Calculated properties

SevenNet-0 (machine-learned potential) predicts that Ca4SbAsSe in No. 156 (remark: doubtful: the cell and its end members may not have kept one structure) has an energy of mixing from Ca4Sb2Se and Ca4As2Se in the P-6m2 structure of 5.006 meV/atom.